Simulation summary

1. Au1 La1 O2 (space group Immm, #71), absolute temperature 600 K: DFT (r2SCAN) lattice thermal conductivity κ$_L$ of an individual 100 nm crystallite along the a axis 2.6 W/(m K), intragranular κ$_{lat}$ along the b axis (grain size 100 nm) 2.5 W/(m K), lattice thermal conductivity along the c axis within a single 100 nm grain 4.2 W/(m K)
2. hexagonal Pd$_2$Ge, free holes: r2SCAN + SOC (remark: The undoped crystal's own electrons and holes change the coefficient by 10 μV/K or more up to 10²¹ per cm³ at 300 K, up to 10²¹ at 600 K and up to 10²¹ at 900 K, and the second set's often at heavier doping and lower temperature too. Those values hang on the overlap, and on giving electrons and holes the same relaxation time. HSE06 gives these bands no gap) thermoelectric power (TEP) at 900 K with doping of 1e+18 per cubic centimetre 10 uV/K, thermoelectric power (TEP) at 900 K with doping of 1e+19 per cubic centimetre 10 uV/K, thermoelectric power (TEP) at 900 K with doping of 1e+20 per cubic centimetre 10 uV/K, thermoelectric power (TEP) at 900 K with doping of 1e+21 per cubic centimetre 10 uV/K
3. Li2B2Se5 (space group C2/c), holes: r2SCAN + SOC highest power factor normalised by the relaxation time at 300 K 11 ×10¹⁰ W/(m K² s), highest power factor normalised by the relaxation time at 600 K 20 ×10¹⁰ W/(m K² s), highest power factor normalised by the relaxation time at 900 K 25 ×10¹⁰ W/(m K² s)
4. Ti2Nb2C3 (space group C2/m): DFT (r2SCAN) relative change in cell parameter a (%) for a relative volume change of 1% 0.37, percent change in lattice parameter b per 1% change in volume 0.34, percentage change in lattice constant c for a volume change of 1% 0.32